Computed values

With LDA, we obtain for In2TeS (Fmmm) a longest Te–neighbour distance in the first coordination sphere of 2.791 Å.